Simulation summary

Calculations on a Ga dopant on a Pd site (GaPd) (11-fold site) in palladium silicide Pd<sub>2</sub>Si (No. 157) (1 in 18) with PBEsol yield a density of states within about 0.4 eV of the Fermi energy of 0.195 states/eV per atom.
Calculations on neutral antisite Ta on the Pt sublattice (TaPt) in Ta-Pt compound TaPt (No. 129) (32-atom cell) with TM yield a density of states within about 0.4 eV of the Fermi energy of 0.608 states/eV per atom.
Calculations on a neutral missing C atom (VC) (site 1 of 4) in zirconium tantalum carbide Zr<sub>3</sub>Ta<sub>5</sub>C<sub>8</sub> (No. 12) (48-atom cell) with PBEsol yield a density of states within about 0.4 eV of the Fermi energy of 0.260 states/eV per atom.
Calculations on a neutral Hf vacancy in Ca3YHf2As6 (C2/m) (36-atom cell) with PBEsol yield a density of states within about 0.4 eV of the Fermi energy of 0.463 states/eV per atom.
Calculations on CaSrCd2 (R3m) with r2SCAN (remark: doubtful) yield a density of states within about 0.4 eV of the Fermi energy of 0.757 states/eV per atom.
With HSE06, we obtain for O substituting for N (next to 3 Nb and 3 Ta) in TaNb2CN2 (P-6m2) (1 in 16) a density of states within about 0.4 eV of the Fermi energy of 0.231 states/eV per atom.
With r2SCAN+rVV10, we obtain for Na substituting for Nb (5-fold site) in γ-Nb4N3 (I4/mmm) (1 in 20) a density of states within about 0.4 eV of the Fermi energy of 0.395 states/eV per atom.
With r2SCAN, we obtain for the Ta-W-Mo compound TaW<sub>3</sub>Mo<sub>2</sub> (No. 123) a density of states within about 0.4 eV of the Fermi energy of 0.419 states/eV per atom, a G<sub>Hill</sub> of 135.3 GPa, an E<sub>VRH</sub> of 350.1 GPa, an elastic stiffness constant C<sub>11</sub> of 506.1 GPa, an elastic stiffness constant C<sub>12</sub> of 175.4 GPa and an elastic stiffness constant C<sub>13</sub> of 170.8 GPa.